Computed values

[HSE06 ΔSCF on r2SCAN+rVV10 geometries] aminated monoclinic HfO2(001), with 3.8 bridging NH2 and 3.8 bridging OH per nm², surface Hf atom (bonded to 5 O and N, and to F of the adsorbate; 1.3 Å below the adsorbate-free surface's top heavy atom) beside reacted F2 (split into F (on N) and F (on Hf)), coverage 0.95 per nm² (remark: its lab check passed, but had no case like this; the surface is metastable, as it has a lower form; other products may be lower; less sure for a transition metal in a compound): Hf 4f7/2 binding energy shift relative to the substrate peak = 0.10 eV